Calculated properties

r2SCAN predicts that an O atom (bonded to 1 In, 1 Ga and 1 Zn; 2.84 Å from the defect) at interstitial H (charge -1; as H on metal; nearest metals In at 1.8 Å, In at 2.0 Å, In at 3.3 Å, Zn at 3.4 Å and Ga at 3.4 Å) in InGaZnO$_{4}$ (amorphous, low density, 5.53 g/cm³) (remark: not checked against measurements; a learned potential made the glass; usually not the lowest form at this charge; without the cell's charged background, about 0.2 eV higher per unit of positive charge; with the core hole its sign may differ) has an initial-state O 1s binding energy relative to the average for oxygen in the defect-free film of -0.54 eV and an initial-state O 1s core-level binding energy shift relative to the same atom in the defect-free structure of -0.35 eV. r2SCAN predicts that an O atom (bonded to 1 In and 3 Zn; 3.39 Å from the defect) at an O vacancy holding one H (charge -1; as H on metal; the missing O was bonded to 4 Zn; nearest metals Zn at 1.3 Å, Zn at 1.7 Å, Zn at 1.7 Å, Zn at 2.8 Å and In at 3.3 Å) in indium zinc oxide (amorphous, 1 In per 3 Zn) (remark: not checked against measurements; a learned potential made the glass; it may ionize in a larger cell; metals trap two of the electrons, and in HSE06 such forms are almost never as stable as charge +1; includes a lasting rearrangement of the glass; without the cell's charged background, about 0.2 eV higher per unit of positive charge; with the core hole its sign may differ) has an initial-state O 1s binding energy relative to the average for oxygen in the defect-free film of 0.16 eV and an initial-state O 1s core-level binding energy shift relative to the same atom in the defect-free structure of 0.12 eV. r2SCAN gives an O atom (neighbours Zn at 1.98 Å (which has 4 O), Ga at 2.04 Å (5 O), In at 2.20 Å (5 O), Zn at 2.20 Å (5 O); 2.57 Å from the defect) at interstitial H (charge -1; as H on metal; nearest metals Zn at 1.8 Å, In at 1.8 Å, Ga at 2.6 Å, Zn at 2.9 Å and Zn at 3.0 Å) in non-crystalline In–Ga–Zn oxide with [In]:[Ga]:[Zn] = 1:3:2 (remark: not checked against measurements; a learned potential made the glass; usually not the lowest form at this charge; without the cell's charged background, about 0.2 eV higher per unit of positive charge; with the core hole its sign may differ) an initial-state O 1s binding energy relative to the average for oxygen in the defect-free film of -0.64 eV and an initial-state O 1s core-level binding energy shift relative to the same atom in the defect-free structure of -0.41 eV. r2SCAN gives an O atom (bonded to 2 In and 2 Zn; 3.14 Å from the defect) at an O vacancy holding two H (charge 0; as two H on metals; the missing O was bonded to 2 In, 1 Ga and 1 Zn; nearest metals Ga at 2.2 Å, Zn at 2.2 Å, In at 2.2 Å, In at 2.3 Å and In at 3.6 Å) in non-crystalline In–Ga–Zn oxide with [In]:[Ga]:[Zn] = 10:1:1 (remark: not checked against measurements; a learned potential made the glass; with the core hole its sign may differ) an initial-state O 1s binding energy relative to the average for oxygen in the defect-free film of -0.58 eV and an initial-state O 1s core-level binding energy shift relative to the same atom in the defect-free structure of -0.04 eV. r2SCAN predicts that an O atom (bonded to 2 In and 2 Zn; 3.05 Å from the defect) (the higher in shift of 2 such) at an O vacancy (charge 0; the missing O was bonded to 1 In, 1 Ga and 2 Zn; nearest metals In at 1.5 Å, Zn at 2.2 Å, Zn at 2.3 Å, Ga at 2.7 Å and Zn at 3.5 Å) in amorphous In-Ga-Zn oxide (In:Ga:Zn = 1:1:2) (remark: not checked against measurements; a learned potential made the glass; with the core hole its sign may differ) has an initial-state O 1s binding energy relative to the average for oxygen in the defect-free film of 0.47 eV and an initial-state O 1s core-level binding energy shift relative to the same atom in the defect-free structure of -0.03 eV. r2SCAN gives an O atom (bonded to 3 In and 2 Zn; 3.06 Å from the defect) at interstitial H (charge +1; as a hydroxyl; nearest metals Zn at 2.4 Å, Zn at 2.4 Å, Zn at 2.6 Å, Zn at 2.7 Å and Zn at 2.7 Å) in indium zinc oxide (amorphous, 1 In per 5 Zn) (remark: not checked against measurements; a learned potential made the glass; without the cell's charged background, about 0.2 eV higher per unit of positive charge; with the core hole its sign may differ) an initial-state O 1s binding energy relative to the average for oxygen in the defect-free film of -0.04 eV and an initial-state O 1s core-level binding energy shift relative to the same atom in the defect-free structure of 0.25 eV. r2SCAN predicts that an O atom (bonded to 3 In and 1 Ga; 3.36 Å from the defect) at an O vacancy (charge 0; the missing O was bonded to 3 In and 1 Zn; nearest metals Zn at 1.8 Å, In at 1.9 Å, In at 2.1 Å, In at 2.2 Å and In at 3.6 Å) in non-crystalline In–Ga–Zn oxide with [In]:[Ga]:[Zn] = 2:1:1 (remark: not checked against measurements; a learned potential made the glass; includes a lasting rearrangement of the glass; with the core hole its sign may differ) has an initial-state O 1s binding energy relative to the average for oxygen in the defect-free film of 0.29 eV and an initial-state O 1s core-level binding energy shift relative to the same atom in the defect-free structure of 0.08 eV. r2SCAN gives an O atom (bonded to 4 In; 3.75 Å from the defect) at an O vacancy (charge 0; the missing O was bonded to 1 Ga and 2 Zn; nearest metals Ga at 1.6 Å, Zn at 1.7 Å, Zn at 1.8 Å, In at 3.0 Å and Ga at 3.4 Å) in amorphous In-Ga-Zn oxide (In:Ga:Zn = 5:1:3) (remark: not checked against measurements; a learned potential made the glass; with the core hole its sign may differ) an initial-state O 1s binding energy relative to the average for oxygen in the defect-free film of 0.18 eV and an initial-state O 1s core-level binding energy shift relative to the same atom in the defect-free structure of -0.03 eV. r2SCAN predicts that an O atom (bonded to 2 Ga and 1 Zn; 2.91 Å from the defect) at an O vacancy holding one H (charge +1; as H on metal; the missing O was bonded to 1 In, 1 Ga and 1 Zn; nearest metals Ga at 1.8 Å, In at 2.1 Å, Zn at 2.5 Å, Ga at 2.8 Å and Zn at 3.4 Å) in non-crystalline In–Ga–Zn oxide with [In]:[Ga]:[Zn] = 1:2:1 (remark: not checked against measurements; a learned potential made the glass; without the cell's charged background, about 0.2 eV higher per unit of positive charge; with the core hole its sign may differ) has an initial-state O 1s binding energy relative to the average for oxygen in the defect-free film of 0.15 eV and an initial-state O 1s core-level binding energy shift relative to the same atom in the defect-free structure of 0.08 eV. r2SCAN predicts that an O atom (bonded to 1 In, 1 Ga and 2 Zn; 3.97 Å from the defect) at interstitial H (charge -1; as a hydroxyl; nearest metals Zn at 2.4 Å, Zn at 2.4 Å, Ga at 2.5 Å, Zn at 2.6 Å and Ga at 2.8 Å) in non-crystalline In–Ga–Zn oxide with [In]:[Ga]:[Zn] = 4:2:3 (remark: not checked against measurements; a learned potential made the glass; it may ionize in a larger cell; metals trap two of the electrons, and in HSE06 such forms are almost never as stable as charge +1; without the cell's charged background, about 0.2 eV higher per unit of positive charge; with the core hole its sign may differ) has an initial-state O 1s binding energy relative to the average for oxygen in the defect-free film of 0.18 eV and an initial-state O 1s core-level binding energy shift relative to the same atom in the defect-free structure of -0.10 eV. r2SCAN gives an O atom (bonded to 3 Ga; 2.55 Å from the defect) at an O vacancy holding two H (charge 0; as two H on metals; the missing O was bonded to 1 In and 2 Ga; nearest metals Ga at 1.9 Å, In at 2.4 Å, In at 3.1 Å, Ga at 3.3 Å and Ga at 3.4 Å) in indium gallium oxide (amorphous, 1 In per 2 Ga) (remark: not checked against measurements; a learned potential made the glass; includes a lasting rearrangement of the glass; with the core hole its sign may differ) an initial-state O 1s binding energy relative to the average for oxygen in the defect-free film of 0.49 eV and an initial-state O 1s core-level binding energy shift relative to the same atom in the defect-free structure of -0.14 eV. r2SCAN predicts that an O atom (bonded to 2 In and 1 Ga; 3.70 Å from the defect) at an O vacancy holding one H (charge -1; as H on metal; the missing O was bonded to 4 In; nearest metals In at 1.8 Å, In at 2.0 Å, In at 2.6 Å, In at 2.8 Å and In at 3.4 Å) in amorphous In-Ga-Zn oxide (In:Ga:Zn = 4:1:1) (remark: not checked against measurements; a learned potential made the glass; it may ionize in a larger cell; metals trap two of the electrons, and in HSE06 such forms are almost never as stable as charge +1; without the cell's charged background, about 0.2 eV higher per unit of positive charge; with the core hole its sign may differ) has an initial-state O 1s binding energy relative to the average for oxygen in the defect-free film of 0.04 eV and an initial-state O 1s core-level binding energy shift relative to the same atom in the defect-free structure of -0.38 eV. r2SCAN predicts that an O atom (neighbours Zn at 1.81 Å (which has 3 O), Zn at 1.98 Å (4 O), Zn at 2.01 Å (4 O); 3.54 Å from the defect) at interstitial H (charge -1; as H on metal; nearest metals Zn at 1.6 Å, Zn at 1.8 Å, Zn at 2.6 Å, Ga at 2.9 Å and Zn at 3.2 Å) in gallium zinc oxide (amorphous, 1 Ga per 5 Zn) (remark: not checked against measurements; a learned potential made the glass; usually not the lowest form at this charge; without the cell's charged background, about 0.2 eV higher per unit of positive charge; with the core hole its sign may differ) has an initial-state O 1s binding energy relative to the average for oxygen in the defect-free film of -0.18 eV and an initial-state O 1s core-level binding energy shift relative to the same atom in the defect-free structure of -0.46 eV. r2SCAN gives an O atom (bonded to 3 In; 3.49 Å from the defect) at an O vacancy holding two H (charge +2; as one H on metal and a hydroxyl; the missing O was bonded to 1 In, 1 Ga and 2 Zn; nearest metals Zn at 1.8 Å, Zn at 2.0 Å, Ga at 2.2 Å, In at 2.9 Å and Zn at 3.3 Å) in amorphous In-Ga-Zn oxide (In:Ga:Zn = 2:1:2) (remark: not checked against measurements; a learned potential made the glass; without the cell's charged background, about 0.2 eV higher per unit of positive charge; with the core hole its sign may differ) an initial-state O 1s binding energy relative to the average for oxygen in the defect-free film of -0.32 eV and an initial-state O 1s core-level binding energy shift relative to the same atom in the defect-free structure of -0.01 eV. r2SCAN predicts that an O atom (bonded to 4 In; 3.65 Å from the defect) at an O vacancy holding one H (charge +1; as H on metal; the missing O was bonded to 4 In; nearest metals In at 2.2 Å, In at 2.2 Å, In at 2.4 Å, In at 2.6 Å and In at 3.6 Å) in In$_{2}$O$_{3}$ (amorphous) (remark: not checked against measurements; a learned potential made the glass; includes a lasting rearrangement of the glass; without the cell's charged background, about 0.2 eV higher per unit of positive charge; with the core hole its sign may differ) has an initial-state O 1s binding energy relative to the average for oxygen in the defect-free film of -0.01 eV and an initial-state O 1s core-level binding energy shift relative to the same atom in the defect-free structure of 0.04 eV.